## cubic boron antimonide
r²SCAN results
remark: without LO-TO splitting
maximum zone-center phonon frequency (no LO-TO splitting): 598 cm⁻¹